| Formula | Symmetry | System | Method | Electronic density of states near the Fermi level (within about 0.4 eV) [states/eV per atom] |
|---|---|---|---|---|
| HfTa2Nb2C5 | P1 | P1 order | r2SCAN+SOC | 0.295 |